Within DFT-PBEsol, antipolar orthorhombic (Pbca) Hf0.5Zr0.5O2 with Gd on 6.25% of the cation sites and compensating vacancies on 1.56% of the O sites (clamped to the polar phase's (111) plane at +3% biaxial strain, in its own lowest orientation, one quasi-random Hf15Zr15Gd2O63 cell) (remark: not checked against measurements) is found to have a ΔE relative to the polar Pca2_1 film of -10.8 meV per formula unit.
Within HSE06 on r2SCAN+rVV10 geometries, antipolar o-Hf0.5Zr0.5O2 (Pbca) with Ti substituted at 6.25% of the cation sites (clamped to the polar phase's (001) plane at -3% biaxial strain, in its own lowest orientation, one quasi-random Hf15Zr15Ti2O64 cell) (remark: not checked against measurements) is found to have a ΔE relative to the polar Pca2_1 film of -82.3 meV per formula unit.
calcium-doped Hf0.5Zr0.5O2, monoclinic P21/c polymorph, 3.12% cation-site substitution, 1.56% of O sites vacant as compensation (clamped to the polar phase's (111) plane at +2% biaxial strain, in its own lowest orientation, one quasi-random Zr16Hf15CaO63 cell) was studied in r2SCAN+rVV10 (remark: not checked against measurements), where its ΔE relative to the polar Pca2_1 film equals -7.1 meV per formula unit.
antipolar o-HfO2 (Pbca) with 3.12% Ca cation substitution compensated by 1.56% vacancies on the O sublattice (clamped to the polar phase's (001) plane at +2% biaxial strain, in its own lowest orientation, one quasi-random Hf31CaO63 cell) was studied in DFT (r2SCAN) (remark: not checked against measurements), where its ΔE relative to the polar Pca2_1 film equals -24.8 meV per formula unit.
Within HSE06 on r2SCAN+rVV10 geometries, polar o-HfO2 with 6.25% of the cations replaced by Si (clamped to the polar phase's (111) plane at +2% biaxial strain, in its own lowest orientation, one quasi-random Hf30Si2O64 cell) (remark: not checked against measurements; the polar phase is strongly distorted; the best-oriented polar phase is strongly distorted) is found to have a ΔE relative to the polar Pca2_1 film of 0.0 meV per formula unit.
monoclinic (P21/c) HfO2 with Sr on 3.12% of the cation sites and compensating vacancies on 1.56% of the O sites (clamped to the polar phase's (001) plane at -2% biaxial strain, in its own lowest orientation, one quasi-random Hf31SrO63 cell) was studied in DFT-PBEsol (remark: not checked against measurements), where its ΔE relative to the polar Pca2_1 film equals -35.6 meV per formula unit.
Within DFT-PBEsol, m-HfO2 (P21/c) (clamped to the polar phase's (111) plane at +3% biaxial strain, in its own lowest orientation) (remark: not checked against measurements) is found to have a ΔE relative to the polar Pca2_1 film of -59.5 meV per formula unit.
the P21/c monoclinic phase of ZrO2 with Ti dopants occupying 6.25% of cation sites (clamped to the polar phase's (111) plane at 0% biaxial strain, in its own lowest orientation, one quasi-random Zr30Ti2O64 cell) was studied in DFT (LDA) (remark: not checked against measurements; the monoclinic phase is strongly distorted), where its ΔE relative to the polar Pca2_1 film equals 43.8 meV per formula unit.
Within DFT (r2SCAN), the non-polar Pbcn phase of HfO2 with 3.12% of the cations replaced by Ba and 1.56% of the O sites vacant for charge compensation (clamped to the polar phase's (111) plane at +3% biaxial strain, in its own lowest orientation, one quasi-random Hf31BaO63 cell) (remark: not checked against measurements) is found to have a ΔE relative to the polar Pca2_1 film of 0.9 meV per formula unit.
Within r2SCAN+rVV10, antipolar o-HfO2 (Pbca) with 6.25% Al cation substitution compensated by 1.56% vacancies on the O sublattice (clamped to the polar phase's (111) plane at -1% biaxial strain, in its own lowest orientation, one quasi-random Hf30Al2O63 cell) (remark: not checked against measurements) is found to have a ΔE relative to the polar Pca2_1 film of -6.4 meV per formula unit.
antipolar o-ZrO2 (Pbca) with Ge substituted at 6.25% of the cation sites (clamped to the polar phase's (111) plane at +2% biaxial strain, in its own lowest orientation, one quasi-random Zr30Ge2O64 cell) was studied in HSE06 on r2SCAN+rVV10 geometries (remark: not checked against measurements; the polar phase is strongly distorted), where its ΔE relative to the polar Pca2_1 film equals 57.3 meV per formula unit.
Within DFT (r2SCAN), m-ZrO2 (P21/c) (clamped to the polar phase's (001) plane at -1% biaxial strain, in its own lowest orientation) (remark: not checked against measurements) is found to have a ΔE relative to the polar Pca2_1 film of -42.0 meV per formula unit.
Hf0.5Zr0.5O2 in the tetragonal P42/nmc structure with Sc replacing 6.25% of the cations, charge-balanced by vacancies on 1.56% of the O sites (clamped to the polar phase's (111) plane at -2% biaxial strain, in its own lowest orientation, one quasi-random Hf15Zr15Sc2O63 cell) was studied in DFT-PBEsol (remark: the same calculation in r2SCAN+rVV10 missed its lab check; the tetragonal cell is distorted, and is tetragonal only on average), where its ΔE relative to the polar Pca2_1 film equals 11.0 meV per formula unit.
ZrO2:Sc (Pca2₁, 6.25% cation-site substitution, 1.56% of O sites vacant for charge balance) (clamped to the polar phase's (001) plane at -1% biaxial strain, in its own lowest orientation, one quasi-random Zr30Sc2O63 cell) was studied in DFT (LDA) (remark: not checked against measurements), where its ΔE relative to the polar Pca2_1 film equals 0.0 meV per formula unit.
polar o-Hf0.5Zr0.5O2 with 6.25% of the cations replaced by Ge (clamped to the polar phase's (111) plane at 0% biaxial strain, in its own lowest orientation, one quasi-random Hf15Zr15Ge2O64 cell) was studied in DFT-PBEsol (remark: not checked against measurements), where its ΔE relative to the polar Pca2_1 film equals 0.0 meV per formula unit.
Within DFT (LDA), non-polar orthorhombic (Pbcn) HfO2 with Sc on 6.25% of the cation sites and compensating vacancies on 1.56% of the O sites (clamped to the polar phase's (001) plane at -3% biaxial strain, in its own lowest orientation, one quasi-random Hf30Sc2O63 cell) (remark: not checked against measurements) is found to have a ΔE relative to the polar Pca2_1 film of 73.8 meV per formula unit.
Within DFT (r2SCAN), strontium-doped ZrO2, monoclinic P21/c polymorph, 3.12% cation-site substitution, 1.56% of O sites vacant as compensation (clamped to the polar phase's (001) plane at -1% biaxial strain, in its own lowest orientation, one quasi-random Zr31SrO63 cell) (remark: not checked against measurements) is found to have a ΔE relative to the polar Pca2_1 film of -28.6 meV per formula unit.
magnesium-doped ZrO2, monoclinic P21/c polymorph, 3.12% cation-site substitution, 1.56% of O sites vacant as compensation (clamped to the polar phase's (111) plane at 0% biaxial strain, in its own lowest orientation, one quasi-random Zr31MgO63 cell) was studied in HSE06 on r2SCAN+rVV10 geometries (remark: not checked against measurements; the monoclinic phase is strongly distorted), where its ΔE relative to the polar Pca2_1 film equals 16.8 meV per formula unit.
Within DFT (LDA), polar o-HfO2 with 6.25% of the cations replaced by Ce (clamped to the polar phase's (111) plane at +3% biaxial strain, in its own lowest orientation, one quasi-random Hf30Ce2O64 cell) (remark: not checked against measurements) is found to have a ΔE relative to the polar Pca2_1 film of 0.0 meV per formula unit.